Computed values

crystal & case & theory & remark & base-10 logarithm of the per-site net rate in s⁻¹ at 150 °C, assuming no competing reactions & base-10 logarithm of the per-site net rate in s⁻¹ at 250 °C, assuming no competing reactions & base-10 logarithm of the per-site net rate in s⁻¹ at 350 °C, assuming no competing reactions & base-10 logarithm of the per-site net rate in s⁻¹ at 450 °C, assuming no competing reactions \\
\hline
OH-terminated amorphous SiO$_{2}$ (4.1 OH nm⁻²) & reaction C4H10O3P* + H2O → BuPO3H2 + OH* at a full inhibitor layer of butylphosphonic acid (bound by BuPO3H2 + OH* → PC4H10O3* + H2O; 3.4 per nm²), 1.45 nm² surface unit cell, gas-phase pressure of 10 Pa & transition-state theory on HSE06-D3(BJ)//r2SCAN+rVV10 & r2SCAN+rVV10 missed its lab check on layers' densities and losses; one patch of a glass that a learned potential made; the loss may only thin the layer; the saddle covers only part of the step; the slab has a lower form; the top comes before the co-reactant splits & -7.4 & -5.8 & -4.7 & -3.9 \\